DFT results

According to r2SCAN, In2O3 (Ia-3) with Se on 6.25% of the In sites (1.9×10²¹ cm⁻³) (periodic array of neutral dopants, site beside 6 O, at the undoped r2SCAN lattice, site symmetry 1) (remark: not checked against measurements; another form is close in energy, and other methods may prefer it) has a linear lattice strain per dopant density of 2.07 Å³ and a computed change in the band gap from the dopants' lattice strain alone of -0.067 eV.
According to r2SCAN, SiGe (F-43m) with O on 3.12% of the Ge sites (7.3×10²⁰ cm⁻³) (ordered alloy, periodic array of neutral dopants, at the undoped r2SCAN lattice, site symmetry mm2) (remark: not checked against measurements) has a linear lattice strain per dopant density of -4.55 Å³ and a computed change in the band gap from the dopants' lattice strain alone of -0.015 eV.
At the r2SCAN level, heavily oxygen-doped SiGe (F-43m, 1.5×10²¹ dopant atoms/cm³ on 6.25% of the silicon sites) (ordered alloy, periodic array of neutral dopants, at the undoped r2SCAN lattice, site symmetry mm2) (remark: not checked against measurements; the host is distorted throughout the cell; another form is close in energy, and other methods may prefer it) shows a linear lattice strain per dopant density of -3.62 Å³ and a computed change in the band gap from the dopants' lattice strain alone of -0.025 eV.
At the r2SCAN level, In$_{2}$O$_{3}$ (cubic, Ia-3) with a substitutional Ti content of 4.8×10²⁰/cm³ (1.56% of In lattice sites) (neutral dopants in a periodic supercell, site with 6 O neighbours, lattice fixed at the undoped host's r2SCAN values, site symmetry 2) (remark: not checked against measurements; another form is close in energy, and other methods may prefer it) shows a linear lattice strain per dopant density of -0.82 Å³ and a computed change in the band gap from the dopants' lattice strain alone of 0.007 eV.